Computed values

HfWSi2 in P4/mmm by PET-OMAD-S (machine-learned potential) => heat of formation -0.27 eV atom⁻¹
Ba3ZrTi2O9 in P4/mmm, under +1.5% shear between [100] and [001] by HSE => calculated band gap Eg 3.25 eV
TiMoSi2 in Pmm2 by SCAN => calculated band gap Eg 0.00 eV
Li2MgTl in Fm-3m by GGA-PBEsol => D(E) averaged from about 0.2 eV below to about 0.2 eV above EF 0.306 states/eV per atom, avg. Fermi velocity vF 10.13 10⁵ m/s, orientationally averaged unscreened plasma frequency 6.648 eV, orientation-averaged ρλ product 11.29 10⁻¹⁶ Ω m²
SnO2, sheet by MACE-MPA-0 (machine-learned potential) => heat of formation -1.68 eV atom⁻¹
Sn5Ge3O8 in Cm, at 1.5 GPa by DFT-LDA => volume per atom 15.0 Å^3/atom
Ta2Mo4CN5 in P3m1 by GGA-PBE => unit cell dimension a 2.897 Å, lattice parameter c 17.27 Å, calculated density 10.95 g/cm3, mean nearest-neighbor separation 2.192 Å, smallest first-neighbour distance of tantalum 2.211 Å, maximum first-shell bond length around tantalum 2.239 Å
NbP in I41md by GGA-PBEsol => heat of formation -1.10 eV atom⁻¹
ScNiP in F-43m by DFT-LDA => lowest zone-centre optic mode frequency (negative when imaginary) 267.1 cm^-1
ScGaAl6N8 in C2/m, (100)-plane biaxial strain: +0.75% by GGA-PBEsol => volume per atom 8.9 Å^3/atom
Ag2NiSn in Pmn21, (010) in-plane biaxial strain of -2.4%, no out-of-plane cell relaxation by GGA-PBEsol => calculated band gap Eg 0.00 eV
CoCu2 in Fm-3m by DFT-LDA => D(E) averaged from about 0.2 eV below to about 0.2 eV above EF 1.798 states/eV per atom, avg. Fermi velocity vF 1.353 10⁵ m/s, spin polarization near the Fermi level -75.14 %, single-crystal elastic constant C11 145.9 GPa, single-crystal elastic constant C12 146.9 GPa, single-crystal elastic constant C44 1.24 GPa